Calculated properties

Q: What does harmonic transition-state theory on r2SCAN+rVV10//rev-vdW-DF2 give for the reaction NbI2* → NbI* + I* on Si-terminated NbSi2(10-12) (remark: the same calculation in rev-vdW-DF2 missed its lab check on barriers; the surface itself rearranges)?
A: The log10(kf/s⁻¹) at 200 °C is 9.2, the log10(kf/s⁻¹) at 300 °C is 9.8 and the log10(kf/s⁻¹) at 400 °C is 10.2.

Q: What does r2SCAN with a full core hole give for an O atom (of a hydroxyl; neighbours Zn at 2.04 Å (which has 4 O), Zn at 2.05 Å (4 O), In at 2.24 Å (6 O); H at 0.970 Å; 0.97 Å from the defect) at interstitial H (charge +1; as a hydroxyl; nearest metals Zn at 2.5 Å, Zn at 2.5 Å, In at 2.8 Å, In at 2.9 Å and In at 3.1 Å) in indium zinc oxide (amorphous, 1 In per 1 Zn) (1 eV broadening, energy scale calibrated to ZnO's measured peak) (remark: not checked against measurements; a learned potential made the glass)?
A: The O K-edge absorption cross section at the 1st of 3 peaks is 1.39 Mb, the X-ray absorption cross-section σ at the 2nd of 3 O K-edge peaks is 1.18 Mb and the O K-edge XAS peak height (absolute cross section, 3rd of 3 peaks) is 0.43 Mb.

Task: estimate the ωB97M-V/SMD//B3LYP-D4 result for the aqueous cleavage of the Si-H bond of SiH(SiH3)2-H (a cluster model of silicon) by water (helped by HF) (3 further explicit waters, etchant at 1 mol/L, associative path) (remark: this method missed its lab check).
Answer: relative electronic energy of the pre-reactive complex (separated reactants set to zero) -20.9 kJ/mol, electronic energy change from the isolated reactants to the first TS (silicon–oxygen bond formation and hydrogen transfer) 85.0 kJ/mol, E_elec rel. to isolated reactants (INT, adduct) 80.9 kJ/mol, Eel(TS2, Si–H breaking and H transfer) − Eel(separated reactants) 84.9 kJ/mol and ΔE_elec of the product complex vs. separated reactants -50.6 kJ/mol

Task: estimate the RPBE result for a 4-atom copper nucleus on clean WC(0001) (W-terminated) (unreacted with the surface) (remark: the same calculation in r2SCAN+rVV10 missed its lab check).
Answer: energy of the heaped or upright form less the flat-lying form 0.69 eV

Q: What does RPBE//r2SCAN+rVV10 give for HBr-adsorbed Ge(100) (θ = 3.1 HBr/nm², clean starting surface: p(2×2), buckled dimers) (1.28 nm² cell) (remark: r2SCAN+rVV10 missed its lab check on level shifts)?
A: The shift of the vacuum level from the unmodified surface, relative to the potential deep in the slab is 0.80 eV.

Task: estimate the DFT (r2SCAN) result for an N-Ga2Al dangling bond near the polar Al0.25Ga0.75N/Si3N4 interfaces (1.0 Å into the Al0.25Ga0.75N from interface 2, the N face, (000-1), of Al0.25Ga0.75N against Si3N4, total charge 0, reaction: N-H + H′2 → N-H′ + HH′) (remark: one path at one site in one model; an end point may not be fully relaxed; more than one step, with one saddle converged; not checked against measurements).
Answer: energy of the activated complex (ref. charge-neutral passivated site alone and free H2) 2.41 eV

Task: estimate the ωB97M-V without VV10//ωB97X-D3(BJ) result for gaseous Sb(OEt)2 (name: diethoxoantimony).
Answer: total dipole moment 0.10 D

Task: estimate the rev-vdW-DF2 result for Cl in place of one Ni atom 5.0 Å below the Ni/Si-terminated NiSi(010) surface (axes b < a < c) (remark: this method missed its lab check on pure metals).
Answer: ΔE_sub for μ(Cl) = E(HCl gas) − ½ E(H2 gas) and μ(Ni) = E(FM solid Ni) 5.08 eV

Task: estimate the DFT (r2SCAN) result for Co migration by the interstitial mechanism in W2C (space group P-31m).
Answer: Bader charge of Co in the lowest-energy configuration -0.33 e, μ(Co) in the lowest-energy state 0.0 μ_B, relaxation volume in the lowest-energy state 9.0 Å³, closest Co-C contact in the lowest-energy structure 2.06 Å and closest Co-W contact in the lowest-energy structure 2.39 Å

Q: What does harmonic transition-state theory on optB88-vdW//rev-vdW-DF2 give for CNH2(a) → CNH(a) + H(a) on the Rh(111) facet (remark: the same calculation in rev-vdW-DF2 missed its lab check on barriers)?
A: The log10(kf/s⁻¹) at 200 °C is -0.9, the log10(kf/s⁻¹) at 300 °C is 1.4, the log10(kf/s⁻¹) at 400 °C is 3.0 and the log10 kb (s⁻¹ per site, unit coverages) at 300 °C is 3.2.

Task: estimate the HSE06 on r2SCAN geometries result for a Ga atom (bonded to 4 O; 3.52 Å from the defect) at an O vacancy holding two H (charge +2; as one H on metal and a hydroxyl; the missing O was bonded to 1 In and 2 Ga; nearest metals Ga at 1.7 Å, In at 2.2 Å, Ga at 2.5 Å, Zn at 3.0 Å and Ga at 3.5 Å) in low-density a-InGaZnO4 model with ρ = 5.53 g·cm⁻³ (remark: such values missed their lab check; a learned potential made the glass).
Answer: nuclear quadrupole coupling constant C_Q of ⁷¹Ga 13.3 MHz

Task: estimate the LAK on r2SCAN geometries result for a Ga atom (bonded to 4 O; 3.31 Å from the defect) at an O vacancy (charge +2; the missing O was bonded to 2 Ga and 1 Zn; nearest metals Zn at 2.0 Å, Ga at 2.2 Å, Ga at 2.3 Å, Ga at 2.5 Å and Ga at 3.3 Å) in a-InGaZnO (In:Ga:Zn = 2:1:1) (remark: such values missed their lab check; a learned potential made the glass).
Answer: nuclear quadrupole coupling constant C_Q of ⁷¹Ga 11.6 MHz

Task: estimate the PBEsol + a Boltzmann size-effect model result for hexagonal Pd2Si (averaged over orientations, single crystal with fully diffuse surfaces) (remark: not checked against measurements; its bulk resistivity comes from a calculation that missed its lab check).
Answer: thin-film resistivity at 295 K and 5 nm thickness 39.5 μΩ cm, thin-film resistivity at 295 K and 10 nm thickness 30.2 μΩ cm, thin-film resistivity at 295 K and 20 nm thickness 25.2 μΩ cm and thin-film resistivity at 295 K and 50 nm thickness 22.3 μΩ cm

Q: What does ωB97M-V/SMD//B3LYP-D4 give for the second transition state in the aqueous cleavage of the Si-N bond of Si(NH2)3-NHSiH3 (a cluster model of silicon nitride) by water (helped by H2PO4⁻) (3 further explicit waters, etchant at 1 mol/L, associative path; at this point: H transfer)?
A: The Si-N Wiberg bond order (bond to the leaving group) is 0.65, the intrinsic atomic orbital partial charge on the central silicon atom is 1.71 e and the partial charge on the leaving nitrogen from intrinsic atomic orbital analysis is -1.17 e.

Task: estimate the RPBE//rev-vdW-DF2 result for the reaction Al(CH3)2Cl* → Al(CH3)2* + Cl* on Al/Rh-terminated RhAl(110).
Answer: reaction barrier measured from the adsorbed reactant 0.14 eV and transition-state level on the energy profile, with the gas-phase reactant as zero -0.42 eV

Q: What does r2SCAN+rVV10 give for a free-standing (101) slab of tetragonal (P42/nmc) HfO2 with 6 cation layers (indexed on a 3.6 × 3.6 × 5.2 Å cell, bare, doped with 2 Gd for Hf and 1 O vacancy per 45 Å² cell, dopants in the second cation layer) (remark: not checked against measurements; the doped film is only metastable)?
A: The dopant solution energy (bixbyite Gd2O3 consumed, monoclinic HfO2 formed) is -0.699 eV per Gd and the doping-induced shift of the dopant-side vacuum level relative to the far-side vacuum level is -1.22 eV.